First-principles data

Crystal	Symmetry	System	Theory	Remark	Surface energy [J/m^2]
Zn2Mo3N(001) slab	P4132, no. 213	8.4 Å film	vdW-DF-C09	doubtful: it includes the strain energy of another functional's geometry	3.12
Pt5Rh6Ta(010) slab	Cmmm, no. 65	5.8 Å film	DFT (LDA)	doubtful: it includes the strain energy of another functional's geometry	2.73